Computed values

GaAl5Sb3As3 [Pm] | DFT-PBE | CBM effective mass 0.11 m_e
MoO₈Pb₂W [No. 82] | LAK | CBM effective mass 1.22 m_e
In₂SSe [No. 160] | PBEsol+D3(BJ) | CBM effective mass 0.10 m_e
Sr2HfTiO6 [I4/m] | DFT (LDA) (remark: doubtful) | CBM effective mass 0.79 m_e
Ge₂SeTe [No. 8] | GLLB-SC (remark: doubtful) | CBM effective mass 0.22 m_e
CdMoO₆Te [No. 113], atomically thin sheet, layer count 1 | PBE+D3(BJ) | CBM effective mass 1.11 m_e
2H-tungsten ditelluride [No. 194] | r²SCAN+rVV10 | CBM effective mass 0.43 m_e
CdClI₃Rb₂ [No. 71] | PBE+D3(BJ) | CBM effective mass 0.43 m_e
HfTiS4 [C2/c], sheet, 2 layers | r²SCAN+D3(BJ) (remark: doubtful) | CBM effective mass 0.58 m_e
Ba2GeSe2TeS [Pm] | DFT-PBEsol (remark: doubtful) | CBM effective mass 0.36 m_e
BiO₂ScSe [No. 63] | DFT-PBEsol | CBM effective mass 0.51 m_e
BiNaOS [No. 109] | mBJ | CBM effective mass 0.46 m_e
Al₈InN₁₂ScY₂ [No. 8] | DFT-PBE | CBM effective mass 0.40 m_e
copper(I) iodide [No. 156], atomically thin sheet, 2-layer-thick film | DFT-r2SCAN | CBM effective mass 0.35 m_e
Cl₃Cs₂I₃Pb₂ [No. 47] | DFT-PBEsol | CBM effective mass 0.17 m_e
HfZrGeSiO8 [I-4] | DFT-PBE | CBM effective mass 1.62 m_e